Calculated properties

bare Cu(111) versus methylated amorphous SiO₂ (a model of SiOCH), with 2.8 Si-CH₃ and 1.4 OH per nm², initial uptake of RuO4 after the inhibitor methanesulfonic acid (100 Pa; a layer with a one-molecule gap in each cell wherever it stays, which leaves SiOCH with none), precursor pressure at the surface 10 Pa by transition-state theory on r2SCAN+rVV10 (no better than guessing on published processes) (remark: this method missed its lab check on sticking probabilities; first steps on ideal surfaces, not a film's selectivity; one patch of a glass that a learned potential made; the slab may have a lower form; this approach missed its lab check on selectivity; uptake on Cu(111) is rough; uptake on SiOCH may be too low) => log10 of the uptake rate ratio of Cu(111) to SiOCH at 150 °C 13.2, log10 of the uptake rate ratio of Cu(111) to SiOCH at 250 °C 11.5